{"formula": "RuCoAl2", "sg": "P4/mmm, No. 123", "xc": "PBEsol", "remark": "without LO-TO splitting", "highest zone-center phonon [cm⁻¹]": 387}
{"formula": "wurtzite aluminum phosphide", "sg": "P63mc, No. 186", "case": "(11-20) surface, film thickness 7.8 Å", "xc": "rSCAN", "calculated smallest direct gap [eV]": 2.240, "experiment": "bulk AlP (F-43m): smallest direct gap = 3.55 eV (300 K)"}
{"formula": "Ge3Sn", "sg": "P-3m1, No. 164", "xc": "PBE", "remark": "doubtful: it includes the strain energy of another functional's geometry", "formation energy [eV per atom]": 0.06}
{"formula": "CsCNS", "sg": "Pnma, No. 62", "case": "(1 0 0) surface, film thickness 12.3 Å", "xc": "r2SCAN", "ionization energy [eV]": 5.78}
{"formula": "MoMn", "sg": "Cmmm, No. 65", "case": "(0 1 0) surface, film thickness 10.6 Å", "xc": "PBEsol", "remark": "doubtful", "magnetic moment [μB per atom]": 0.67}
{"formula": "Ni2MnFe", "sg": "P4/mmm", "case": "(110) surface, 7.4 Å film", "xc": "PBE", "remark": "doubtful", "surface energy [J/m²]": 1.98}
{"formula": "HfTiCO", "sg": "R3m, No. 160", "case": "Zr atom occupying a Ti lattice site, 1/7 substitution", "xc": "PBE", "remark": "doubtful: it includes the strain energy of another functional's geometry", "substitution energy [eV]": -0.03}
{"formula": "aluminum (Al)", "case": "(111) slab, with a thickness of about 12 Å", "xc": "PBE", "lattice constant a [Å]": 2.855, "mean distance to the nearest neighbour [Å]": 2.855, "height between the outermost atoms [Å]": 9.433}